First-principles data

We ran r²SCAN, calibrated on BiSbSi2Se6 in R3 (element: Sb) and found that its isomer shift of ¹²¹Sb is -8.26 mm/s.